Calculated properties

compound	symmetry	system	functional	result
sodium indium phosphide Na3InP2	Ibam	(001) biaxial strain, ε = -3%	r²SCAN	longest distance from Na to its first shell of neighbours 3.523 Å; strain normal to the (001) plane 2.657 %
GaAl2B2N5	Cm	+3.6% shear strain between [001] and [010]	PET-MAD-S 1.6 (machine-learned potential)	lowest optical phonon at the zone centre (negative if imaginary) 180.0 cm⁻¹